bixbyite In2O3, H in an interstitial position adjacent to a native O interstitial (H_i–O_i), total magnetic moment 1 μB for q = +2 and 0 μB for q = +1, metastable configuration at q = +1 / DFT-HSE06 (remark: the pair isn't bound at some charges; from an extrapolated curve; such barriers missed their lab check, and real ones can be far lower) / Marcus barrier for conduction-band electron capture by the +2 charge state: 0.06 eV
amorphous In-Ga oxide (In:Ga = 1:1), In atom (bonded to 5 O at 2.08 to 2.20 Å), defect-free, quenched sample 6 / LAK on r2SCAN geometries (remark: such values missed their lab check, which had only other elements; a learned potential made the glass) / ¹¹⁵In quadrupole coupling C_Q (eQV_zz/h): -125 MHz
amorphous In-Ga-Zn oxide (In:Ga:Zn = 1:2:1), In atom (bonded to 6 O; 2.63 Å from the defect) at interstitial H (charge -1; as a hydroxyl; nearest metals In at 2.6 Å, In at 2.6 Å, Ga at 2.7 Å, Ga at 2.8 Å and Ga at 3.0 Å) / DFT-r2SCAN (remark: not checked against measurements; a learned potential made the glass; metals trap two of the electrons, and in HSE06 such forms are almost never as stable as charge +1; includes a lasting rearrangement of the glass; without the cell's charged background, about 0.2 eV higher per unit of positive charge; with the core hole its sign may differ) / In 1s BE shift (initial state only) vs. mean In BE of the defect-free film: -0.49 eV / In 1s binding energy shift without final-state effects, relative to the same atom in the absence of the defect: 0.16 eV
1 ML H(fcc)/Ru(0001), intact adsorbed SiH3(NEt2), surface coverage 0.99 nm⁻² / r2SCAN on r2SCAN+rVV10 geometries / work function Φ of the adsorbate/substrate system: 4.01 eV